First-principles data

Ge3As6S (space group P4/mmm)
functional: r2SCAN+rVV10
volume: 20.3 Å³ per atom

Nb₂Cr₂Mn₂Ga₃C₃ (space group C2/c)
functional: r2SCAN
volume: 12.3 Å³ per atom